| formula | symmetry | system | functional | remark | result |
|---|---|---|---|---|---|
| Nb2Co7 intermetallic | C2/m, no. 12 | (001) surface plane, slab thickness = 5.8 Å | HSE06 | - | calculated electronic band gap 0.00 eV |
| YScIn2N4 | P21/m | La substituting for Y, 1 in 4 | HSE06 | - | substitutional energy 1.53 eV |
| Sr2SnO4 (strontium tin oxide) | Cmce, no. 64 | - | r²SCAN | - | cell parameter a 5.717 angstrom; lattice parameter b 12.54 angstrom; unit-cell edge length c 5.807 angstrom |
| GaIn3P2Sb2 | P1, no. 1 | Sn(Sb) center (site 2 of 2), 1 out of 8 | MS1 | doubtful: it includes the strain energy of another functional's geometry | substitutional energy 0.67 eV |
| Ti6Cu4In3Pb3 | Amm2 | - | PBEsol | - | volume per atom 17.5 Å^3/atom |
| Ba3SiO5 | I4/mcm | Lu substituting for Ba (8-fold site), 1 in 12 | r²SCAN | doubtful: the result may have an error that comes from the set-up or the analysis | average distance from the dopant site to its 8 nearest neighbors 2.894 angstrom |
| KCaBr3 (potassium calcium bromide) | R-3, no. 148 | Br(Ca)[0] center, supercell of 30 atoms | r²SCAN | - | net spin magnetization integrated over the cell 3 Bohr magnetons; highest spin magnetic moment among all atomic sites 1.036 Bohr magnetons |
| Ba2PoMnO6 | Fm-3m | - | PBEsol | not the ground state | lowest optical-branch frequency at the BZ center (negative for an imaginary mode) 80.97 1/cm |
| Ti6Al2C | Fm-3m | (111) surface, 14.1 Å film | LDA | - | electronic DOS in a window of about ±0.2 eV centered on the Fermi energy 1.511 states/eV per atom; highest spin magnetic moment among all atomic sites 0.000 Bohr magnetons |
| Ca2Rh intermetallic | I4/mcm, no. 140 | (101) surface plane, slab thickness = 9.2 Å | r²SCAN | - | average nearest-neighbor distance 2.801 angstrom; slab thickness d between the centres of the outermost atoms 7.691 angstrom; min. internuclear distance 2.657 angstrom |
| HgP2 (mercury phosphide) | P4_32_12, no. 96 | (001) surface plane, slab thickness = 4.9 Å | PBEsol | - | IP 4.84 eV |
| Hg2ZnCdSTe3 | Amm2, no. 38 | - | HSE06 | - | volume per atom 31.1 Å^3/atom |
| Pd11SiIn4 | Cm, no. 8 | closely spaced impurity pair | r2SCAN+SOC | - | electronic DOS in a window of about ±0.4 eV centered on the Fermi energy 0.351 states/eV per atom |
| Tl3Cd2I7 (thallium cadmium iodide) | Pbam, no. 55 | (010) surface plane, slab thickness = 14.7 Å | HSE06 | - | calculated lowest direct band-gap energy E_dir 2.917 eV |
| CoAlGe (cobalt aluminum germanide) | P4/nmm, no. 129 | Pb(Ge) center, 1 out of 8 | r²SCAN | - | substitutional energy 1.49 eV |
| ordered In1.5Ga0.5Te5 | Cm, no. 8 | - | HSE06+D3 | - | D_calc 5.752 g/cm³; average nearest-neighbor distance 2.758 angstrom; cell parameter a 16.67 angstrom; lattice parameter b 4.263 angstrom; unit-cell edge length c 13.74 angstrom; β angle of the conventional unit cell 90.81 degrees |